First-principles data

When the orthorhombic SrN₆(001)/tetragonal ZnGa₂Te₄(100) interface is calculated with r²SCAN+rVV10 with HSE06 band edges, the valence band offset E_v(SrN₆) − E_v(ZnGa₂Te₄) is -1.98 eV and the conduction band offset E_c(SrN₆) − E_c(ZnGa₂Te₄) is 1.39 eV.
When mercury cadmium oxide (HgCd₂O₃) (C2/m, No. 12) is calculated with r2SCAN, the magnetic moment is 0.0 μB/atom.
When Im-3m Cs(110) on P6/mmm AlB2(0001) is calculated with r²SCAN+rVV10, the work per unit area to separate the interface into two free surfaces is 1.32 J/m^2, the shortest distance across the interface is 3.06 Å and the contact potential difference is -3.90 eV.
We ran r²SCAN+rVV10 with HSE06 band edges on the orthorhombic BaMgF₄(010)/tetragonal SnO₂(100) interface and found that its valence band offset E_v(BaMgF₄) − E_v(SnO₂) is -1.78 eV and its conduction band offset E_c(BaMgF₄) − E_c(SnO₂) is 4.84 eV.
When tetragonal RuO₂(101) on a trigonal Pr₂O₂Se(0001) substrate is calculated with r²SCAN+rVV10 with HSE06 band edges (remark: this method failed a lab check: a barrier's change between two metals on one substrate; 4f levels left out), the n-type SBH is 2.25 eV and the p-type SBH is 0.748 eV.
We ran r²SCAN+rVV10 on a cubic Ag(100)/cubic Ag₃PO₄(110) stack and found that its shortest distance across the interface is 2.34 Å and its dipole-induced potential shift at the interface is -1.03 eV.
We ran r2SCAN on AsGeLa₂ (Cmcm, No. 63) and found that its bulk modulus B is 66 GPa.
We ran r²SCAN+rVV10 on Pm-3m Sr3SnO(100) on Pnma GeSe(001) and found that its shortest distance across the interface is 1.93 Å and its dipole-induced potential shift at the interface is -1.71 eV.
We ran r²SCAN+rVV10 with HSE06 band edges on P4/nmm PbClF(001) on I4/mmm Ca4Sb2O(001) and found that its valence band offset E_v(PbClF) − E_v(Ca₄Sb₂O) is -3.53 eV and its conduction band offset E_c(PbClF) − E_c(Ca₄Sb₂O) is -0.612 eV.
When a tetragonal In(101)/tetragonal MnPd(001) stack is calculated with r²SCAN+rVV10, the work per unit area to separate the interface into two free surfaces is 2.66 J/m^2, the shortest distance across the interface is 2.70 Å and the contact potential difference is -0.596 eV.
We ran r2SCAN on CoSi on ZnS(001) and found that its interface energy per unit area is 1.97 J/m^2.
We ran r²SCAN+rVV10 on Cmcm InI(010) on P3221 SiO2(01-11) and found that its shortest distance across the interface is 2.12 Å.
When an orthorhombic LaFeO₃(100)/cubic ZnS(110) stack is calculated with r²SCAN+rVV10, the work per unit area to separate the interface into two free surfaces is 1.21 J/m^2, the shortest distance across the interface is 2.01 Å and the dipole-induced potential shift at the interface is -1.24 eV.
When Fm-3m Au(110) on I-42d MgGeAs2(110) is calculated with r²SCAN+rVV10 with HSE06 band edges (remark: this method failed a lab check: a barrier's change between two metals on one substrate), the n-type SBH is 0.724 eV and the p-type SBH is 0.789 eV.
When a cubic PaN(100)/cubic ZrC(100) stack, fit 2 is calculated with r²SCAN+rVV10, the work per unit area to separate the interface into two free surfaces is 1.99 J/m^2, the shortest distance across the interface is 2.54 Å and the contact potential difference is -0.804 eV.
We ran r²SCAN+rVV10 on Immm CsO(011) on Fm-3m MgS(100) and found that its work per unit area to separate the interface into two free surfaces is 0.197 J/m^2, its shortest distance across the interface is 3.71 Å and its dipole-induced potential shift at the interface is -0.547 eV.
We ran r2SCAN on C₃Hf₄O (Cmmm, No. 65) (remark: the crystal is unstable) and found that its −ΔE for reaction with Mg(s) is 0.80 eV per Mg atom.
We ran r²SCAN+rVV10 on a cubic TiCoSb(100)/cubic Si(100) stack and found that its work per unit area to separate the interface into two free surfaces is 2.42 J/m^2, its shortest distance across the interface is 2.22 Å and its dipole-induced potential shift at the interface is -0.897 eV.
When Pm-3m NiAl(110) on Pnma NiSi(001) is calculated with r²SCAN+rVV10, the work per unit area to separate the interface into two free surfaces is 3.01 J/m^2, the shortest distance across the interface is 2.27 Å and the contact potential difference is 0.254 eV.
We ran r²SCAN+rVV10 on an orthorhombic CaMnO₃(010)/monoclinic AlGa₃N₄(010) [wurtzite (11-20)] stack and found that its work per unit area to separate the interface into two free surfaces is 3.35 J/m^2, its shortest distance across the interface is 1.89 Å and its dipole-induced potential shift at the interface is 0.922 eV.
When a rhombohedral InSe(0001)/rhombohedral CsGeI₃(11-20) stack is calculated with r²SCAN+rVV10, the work per unit area to separate the interface into two free surfaces is 0.122 J/m^2, the shortest distance across the interface is 3.60 Å and the dipole-induced potential shift at the interface is 0.0752 eV.
We ran r2SCAN on PbRe2O6 (R-3m) and found that its misfit strain ε on the SrTiO₃(111) substrate (optimal simple match with symmetry preserved) is 5.67 %.
We ran r²SCAN+rVV10 on a hexagonal LaSeF(10-10)/tetragonal BaHCl(101) stack and found that its work per unit area to separate the interface into two free surfaces is 0.714 J/m^2, its shortest distance across the interface is 2.38 Å and its dipole-induced potential shift at the interface is -0.375 eV.
We ran r²SCAN+rVV10 on a cubic SrTiO₃(100)/cubic Si(100) stack, fit 4 and found that its shortest distance across the interface is 1.70 Å and its dipole-induced potential shift at the interface is -1.10 eV.
We ran r²SCAN+rVV10 with HSE06 band edges on cubic NdS(100) on a rhombohedral NaYS₂(0001) substrate, fit 2 (remark: this method failed a lab check: a barrier's change between two metals on one substrate; 4f levels left out) and found that its n-type SBH is 0.227 eV and its p-type SBH is 2.95 eV.
We ran r²SCAN+rVV10 on a monoclinic SrBi₂O₄(100)/cubic YNiSb(110) stack and found that its work per unit area to separate the interface into two free surfaces is 0.969 J/m^2, its shortest distance across the interface is 2.31 Å and its dipole-induced potential shift at the interface is -1.24 eV.
When a hexagonal WC(10-10)/cubic Co₂FeAl(100) stack is calculated with r²SCAN+rVV10, the work per unit area to separate the interface into two free surfaces is 5.97 J/m^2, the shortest distance across the interface is 2.00 Å and the contact potential difference is 1.37 eV.
We ran a dielectric-dependent hybrid with spin–orbit coupling on the SrGeO₃/LaₓBi₁₋ₓAlO₃ (x = 0.5) heterojunction (substrate: La₀.₅Bi₀.₅AlO₃(001)) and found that its valence band offset E_v(SrGeO₃) − E_v(La₀.₅Bi₀.₅AlO₃) is -0.468 eV, its theoretical band gap of SrGeO₃ is 2.65 eV and its theoretical band gap of La₀.₅Bi₀.₅AlO₃ is 4.17 eV.
We ran r²SCAN+rVV10 on a tetragonal Mo₂B(101)/cubic HfN(100) stack and found that its work per unit area to separate the interface into two free surfaces is 3.41 J/m^2, its shortest distance across the interface is 2.13 Å and its contact potential difference is 1.86 eV.
When a cubic NbN(100)/orthorhombic AlO₂H(100) stack is calculated with r²SCAN+rVV10, the shortest distance across the interface is 1.64 Å and the dipole-induced potential shift at the interface is 0.408 eV.
We ran r²SCAN+rVV10 with HSE06 band edges on cubic AcH₂(111) on a cubic GaAs(111)B substrate, fit 2 (remark: this method failed a lab check: a barrier's change between two metals on one substrate) and found that its n-type SBH is 0.957 eV and its p-type SBH is 0.349 eV.
We ran r²SCAN+rVV10 with HSE06 band edges on the orthorhombic Si₂N₂O(110)/orthorhombic Ca₂Ga₂O₅(010) interface and found that its valence band offset E_v(Si₂N₂O) − E_v(Ca₂Ga₂O₅) is 0.489 eV and its conduction band offset E_c(Si₂N₂O) − E_c(Ca₂Ga₂O₅) is 3.13 eV.